{"formula": "C2HfTa", "sg": "P-6", "case": "using the TaNbC2 cell parameters", "xc": "PBE", "density of states within about 0.4 eV of the Fermi level [states/eV per atom]": 0.514}